{"compound": "Ge(100)-2×1 with the dangling bond of every dimer atom saturated by one H", "system": "etch step (*Ge)GeH3 + H(g) → *Ge• + GeH4(g) (H• breaking the last Ge-Ge back bond; once the site has reacted with 2 H2), 1.28 nm² surface cell", "method": "HSE06-D3(BJ)//r²SCAN+rVV10", "remark": "this method missed its lab check on barriers; no saddle was found; semilocal DFT tends to lower or remove radicals' barriers", "effective activation energy Ea,eff (largest rise from any state to any subsequent state, desorption included) [eV]": 0.37}
{"compound": "wurtzite Al0.67Sc0.33N containing 12.5 at.% lutetium relative to total cations", "system": "fully relaxed, single Al26Sc16Lu6N48 SQS", "method": "DFT (PBEsol)", "remark": "the same calculation in r2SCAN+rVV10 missed its lab check", "high-frequency dielectric constant perpendicular to the c axis": 5.74, "ε∞ parallel to c": 6.10}
{"compound": "transition state of the gas-phase abstraction Co(tmeda)Cl2 + H → Co(CH3N(CH2)CH2CH2N(CH3)CH3)Cl2 + H2", "system": "triplet path; tmeda: tetramethylethylenediamine", "method": "ωB97X-D3(BJ)", "remark": "spin-contaminated", "modulus of the imaginary frequency ω‡ [cm-1]": 1595, "d(Co–H) of the additional bond between the reactants [angstrom]": 1.54, "Mayer bond order of the extra cobalt–hydrogen bond connecting the two reactant fragments": 0.52, "Hirshfeld partial charge summed over the first reactant's atoms [e]": -0.03, "total spin population on the atoms of the first reactant": 2.11}
{"compound": "amorphous InGaZnO4 (a-InGaZnO4)", "system": "O atom (bonded to 1 In, 1 Ga and 1 Zn; 3.55 Å from the defect) at interstitial H (charge -1; as a hydroxyl; nearest metals Zn at 2.2 Å, Ga at 2.4 Å, Ga at 2.6 Å, In at 2.7 Å and Ga at 3.1 Å)", "method": "DFT (r2SCAN)", "remark": "not checked against measurements; a learned potential made the glass; the structure isn't a minimum in HSE06; metals trap two of the electrons, and in HSE06 such forms are almost never as stable as charge +1; includes a lasting rearrangement of the glass; without the cell's charged background, about 0.2 eV higher per unit of positive charge; with the core hole its sign may differ", "initial-state oxygen 1s core-electron binding energy minus its mean value in the film without defects [eV]": -0.13, "initial-state O 1s core-level shift (CLS) from the same atom's binding energy in the pristine structure [eV]": 0.05}
{"compound": "Pb2ZrTiO6", "space_group": "R3m", "system": "interstitial Na", "method": "DD-RSH-CAM", "remark": "a lower state may be missing; this method missed its lab check", "(+/0) defect level above the top of the valence band [eV]": 3.11, "donor ionization energy (+/0) [eV]": 1.28}
{"compound": "clean Al(111) surface after uptake of 10.9 O atoms/nm²", "system": "reaction O(g) → O(surface), 0.83 nm² surface cell", "method": "r²SCAN+rVV10", "remark": "this method missed its lab check", "mean energy change of the reaction on going from zero to this coverage [eV]": -7.82}
{"compound": "gaseous Ni(CO)3(PF3)", "method": "PBE0-D3(BJ)", "Ni-C bond length (central atom to ligand) [angstrom]": 1.799, "Ni-P bond length (central atom to ligand) [angstrom]": 2.098, "IAO atomic charge at the Ni center [e]": 0.56, "q(Ni) of the central atom from Bader analysis [e]": 0.35}
{"compound": "bare W(110)", "system": "C atom (in C8H23N4Zr; bonded to H and N, and to 3 W of the surface) of reacted Zr(NMe2)4 (split into C8H23N4Zr (on W) and H (on W)), coverage 0.88 per nm²", "method": "PBEsol ΔSCF on r²SCAN+rVV10 geometries", "remark": "not checked against measurements; other products may be lower", "C 1s binding energy shift relative to C bonded to 3 H and N in gas-phase Zr(NMe2)4, with the work function of the adsorbate-free surface added [eV]": -1.36}
{"compound": "cubic diamond (C)", "system": "substitutional Cl, charge 0, spin 3/2, about C2v symmetry, nucleus: C with 4 C at 1.52 to 1.55 Å, 2.29 Å from the atom with the most spin, mean of 4 alike", "method": "r²SCAN on HSE06 geometries", "remark": "the ground state is unsure; in a test radical the isotropic part was over 25% off the all-electron value", "¹³C Fermi contact term a [MHz]": 12.6, "b(¹³C) (where A∥ = a + 2b) [MHz]": 1.01}
{"compound": "rutile SnO2", "space_group": "#136", "system": "substitutional Ga on the Sn site, most stable geometry for each charge state", "method": "DD-r²SCAN", "remark": "the supercell may bias an open shell's anisotropy; not checked against measurements", "gradient of formation energy against tensile biaxial strain, (001) plane, charge +1, p-type limit (EF at VBM) [meV/%]": 14, "dE_f/dε (uniaxial stress ∥ [100], tensile ε > 0, q = +1, EF = E_VBM) [meV/%]": 3}
{"compound": "SiHMe3 adsorbed on α-cristobalite SiO2(101) with 4.9 Si-CH3 per nm²", "system": "molecular adsorption, coverage 0.61 nm⁻²", "method": "r²SCAN+rVV10", "substrate deformation energy E_def,sub [eV]": 0.02, "energy cost of distorting the adsorbate from its free geometry to its adsorbed geometry [eV]": 0.00, "interaction energy of adsorbate and substrate frozen in their adsorbed geometries [eV]": -0.31, "adsorption energy contribution from nonlocal vdW correlation [eV]": -0.24}
{"compound": "gas-phase dissociation CH2CHO⁻ → CH2=C=O + H⁻", "system": "parent molecule: vinoxy radical", "method": "ωB97M-V//ωB97X-D3(BJ)", "remark": "not checked against measurements", "energy change on dissociation at 0 K [eV]": 2.50}
{"compound": "a free-standing (100) film of 6 cation layers cut from antipolar orthorhombic (Pbca) ZrO2", "system": "indexed on a 10.1 × 5.3 × 5.1 Å cell, with 1 NH3 taken up on each face per 27 Å² cell", "method": "r²SCAN+rVV10", "remark": "not checked against measurements", "in-plane surface stress τ in the direction of the 5.08 Å cell vector (positive in tension) [N/m]": -2.27, "surface stress perpendicular to the 5.08 Å cell edge (tensile positive) [N/m]": 0.32, "shear surface stress abs(f12) (axis 1 along the 5.08 Å lattice vector) [N/m]": 0.52}
{"compound": "Cu", "space_group": "#225", "system": "foreign Mo atom on the (111) crystal face, Mo substituting for an edge Cu atom of the close-packed B-type step (triangular microfacet) on unreconstructed vicinal (332), terrace width 11.7 Å, one Mo per 7.6 Å of step", "method": "DFT (PBEsol)", "magnetic moment on the Mo atom [μB]": 2.1}
{"compound": "atomic Pd adsorbed on the Si-terminated (011) facet of PdSi (structure type MnP)", "system": "lowest-energy termination, no surface reconstruction", "method": "RPBE + transition-state theory with r²SCAN vibrations", "remark": "the same calculation in r2SCAN missed its lab check on pure metals' adatoms; this ideal face wouldn't be stable in equilibrium", "log10 of the defect diffusivity along [100] in cm²/s at 300 °C": -8.1, "log10 of the surface mass-transport diffusivity δD (cm³/s) at 100 °C along [100], stoichiometric crystal": -32.1, "log10 of the surface mass-transport diffusivity δD (cm³/s) at 300 °C along [100], stoichiometric crystal": -24.0, "log10 of the surface mass-transport diffusivity δD (cm³/s) at 400 °C along [100], stoichiometric crystal": -21.8}
{"compound": "SiCl3OC(CH3)(CHC(CH3)(O))(ads) → acac(ads) + SiCl3(ads) on CoSi(100) (Co/Si-terminated)", "system": "acac: acetylacetonate", "method": "RPBE//rev-vdW-DF2", "remark": "not checked against measurements; a lower, chelated state may have been missed", "ΔE_rxn (species adsorbed separately) [eV]": -0.77}
{"compound": "HCl/wz-ZnO(10-10) adsorption system (6.0 molecules nm⁻², initially bare surface)", "system": "1.34 nm² surface cell", "method": "r²SCAN+rVV10", "remark": "from a provisional projection", "mean ICOHP of the intact Zn–O back bonds before modification, for surface Zn bonded to 2 Cl of the added atoms [eV]": -2.41, "final-state average ICOHP of the unbroken back bonds to O of surface Zn atoms having 2 added Cl neighbors [eV]": -1.58}
{"compound": "ZrO2:Ga,Sc (P21/c monoclinic), Ga on 6.25% and Sc on 6.25% of cation sites, compensating vacancies on 3.12% of O sites", "system": "fully relaxed, single Zr28Ga2Sc2O62 SQS", "method": "DFT (PBEsol)", "remark": "not checked against measurements", "smallest of the three pseudocubic lattice parameters [angstrom]": 5.139, "intermediate pseudo-cubic cell parameter [angstrom]": 5.175, "long-axis lattice parameter of the pseudocubic cell [angstrom]": 5.281}
{"compound": "dissociation step *CHNH → *CH + *NH on the (111) facet of Ir", "method": "RPBE//rev-vdW-DF2", "activation energy (Ea) relative to the adsorbed reactant state [eV]": 1.49}
{"compound": "transition state for HN(CH3)2 + cyclo[OSiH2OSiH2OSiH2OSiH2] → CH3N(CH3)SiH2OSiH2OSiH2OSiH2OH in the gas phase", "system": "singlet path; second reactant: a molecular model of a siloxane ring of four Si; surface modeled: silica", "method": "ωB97X-D3(BJ)", "interatomic distance R(H-N) of the cleaving bond [angstrom]": 1.08, "breaking-bond H-N MBO": 0.76, "interatomic distance R(Si-O) of the cleaving bond [angstrom]": 2.46, "breaking-bond Si-O MBO": 0.20, "bond-forming H···O distance [angstrom]": 1.50, "BO_Mayer(H–O) of the forming bond": 0.22}
{"compound": "gas-phase dissociation BMe2F → BMeF + CH3", "method": "PBE0-D3(BJ)//ωB97X-D3(BJ)", "remark": "not checked against measurements", "bond cleavage energy at 0 K [eV]": 4.40}
{"compound": "the gas-phase dissociation MoMe(CO)⁺ → Mo(CO) + CH3⁺", "method": "ωB97M-V//ωB97X-D3(BJ)", "remark": "not checked against measurements", "energy change on dissociation at 0 K [eV]": 5.66}
{"compound": "Al(CH3CH(CH2)CH3)(CH2CHCH2) adsorbed on Al/Rh-terminated RhAl(110)", "method": "rev-vdW-DF2", "remark": "this method missed its lab check", "formation energy (reference species: Al(s), CH4(g), H2(g)) [eV]": 3.45}
{"compound": "free-standing (111) slab of polar orthorhombic (Pca21) Hf0.5Zr0.5O2 with 8 cation layers", "system": "c-axis polarization, alternating hafnium and zirconium planes, uptake of 4 H2O per face, negative face gaining 1 H⁺ from the positive face, both per 45 Å² cell", "method": "r²SCAN+rVV10", "remark": "not checked against measurements", "mean nearest-neighbor cation–anion distance in cation layer 1 from the polarization's positive face [angstrom]": 2.161, "mean nearest-neighbor cation–anion distance in cation layer 2 from the polarization's positive face [angstrom]": 2.142, "mean nearest-neighbor cation–anion distance in cation layer 3 from the polarization's positive face [angstrom]": 2.140, "mean nearest-neighbor cation–anion distance in cation layer 4 from the polarization's positive face [angstrom]": 2.140, "mean nearest-neighbor cation–anion distance in cation layer 5 from the polarization's positive face [angstrom]": 2.140, "mean nearest-neighbor cation–anion distance in cation layer 6 from the polarization's positive face [angstrom]": 2.140}
{"compound": "Pca2₁ ZrO2 with 6.25% Ti on the cation sites", "system": "ε_biax = +2%, (001) film, one Zr30Ti2O64 SQS, monodomain, axes: 1 long, 3 along P (P = 0 in fluorite)", "method": "r²SCAN+rVV10", "clamped-ion contribution to the piezoelectric constant e33 [C/m2]": 0.60, "internal-strain term of e33 [C/m2]": -2.88, "C33 at fixed internal atomic coordinates [GPa]": 410}
{"compound": "Si(111) with every top Si atom bearing a single H", "system": "etch step (*Si)2SiBr2 + Br(g) → (*Si)SiBr3 + *Si• (Br• breaking the Si-Si back bond; once the site has reacted with 1 HBr), 1.15 nm² surface cell", "method": "r²SCAN+rVV10", "remark": "not checked against measurements; the path was followed in a higher electronic state; without the halogen atom's spin-orbit coupling", "E(product) − E(separated reactants) [eV]": -1.12}
{"compound": "bcc Mo(110) / Pd3Si-terminated Fe2P-type Pd2Si(0001) junction", "system": "written bottom/top, 21:4 surface unit cells matched, mismatch strain up to 1.6%, each crystal twisted by 14° from the previous one (close-packed rows)", "method": "r²SCAN + Landauer transport", "remark": "this method missed its lab check on sharp joins of pure metals; an idealized interface; may not be converged", "resistance–area product (RA) [fΩ m²]": 2.36, "mean electron reflectivity seen from the lower Mo [%]": 77.6, "average reflection probability of electrons arriving from the overlying Pd2Si [%]": 46.5, "ballistic Landauer conductance per unit area [×10¹⁵ S/m²]": 0.2630}
{"compound": "an isolated pair of neutral Na and Au atoms", "system": "lowest electronic state found, spin-unrestricted", "method": "scalar-relativistic r²SCAN", "net number of unpaired electrons at 0.6 Å": 2, "net number of unpaired electrons at 0.7 Å": 2, "net number of unpaired electrons at 0.8 Å": 2, "net number of unpaired electrons at 0.9 Å": 2, "net number of unpaired electrons at 1 Å": 2, "net number of unpaired electrons at 1.1 Å": 2}
{"compound": "H-covered InP(001)-2×2", "system": "reaction Zn(CH3)2(g) + H* → ZnCH3* + CH4(g) (exchange with a surface group; the molecule's C atom bonds to the surface group's H atom, and the rest of the molecule stays on the surface) at a surface P atom, one H on each dimer, 1.39 nm² cell", "method": "r²SCAN+rVV10", "remark": "not checked against measurements", "adsorption energy before reaction, E(adsorbed) − E(separated) [eV]": -0.63, "reaction energy with both reactants and products at infinite separation [eV]": -1.18, "reaction energy to the adsorbed product state, referenced to the separated reactants, before desorption [eV]": -1.41, "energy cost of desorbing the gaseous product from the surface [eV]": 0.23}
{"compound": "SiOH* → OH* + Si* on Mo(110)", "method": "optB88-vdW//rev-vdW-DF2", "remark": "not checked against measurements", "ΔE_rxn (species adsorbed separately) [eV]": -0.30}
{"compound": "gaseous Ni(MeCp)(allyl)", "system": "name: (allyl)(methylcyclopentadienyl)nickel", "method": "ωB97M-V without VV10//ωB97X-D3(BJ)", "remark": "not checked against measurements", "electronic contribution to the mean static polarizability [Å3]": 19.0}
{"compound": "adsorbed Cu monomer on a pseudomorphic W double layer on Ta(110)", "method": "RPBE", "remark": "the same calculation in r2SCAN+rVV10 missed its lab check on metal adatoms; the added element's arrangement is assumed", "atomic adsorption energy with respect to the isolated atom (negative means binding) [eV]": -3.028}